Calculated properties

- NaLi3Be2Te2S2 [Cm]: r2SCAN+rVV10 formation energy from the elements -1.05 eV per atom
- ordered Al0.5In1.5S2Se [Cm, No. 8]: r2SCAN+D4 (remark: doubtful: it includes the strain energy of another functional's geometry) formation energy from the elements -0.84 eV per atom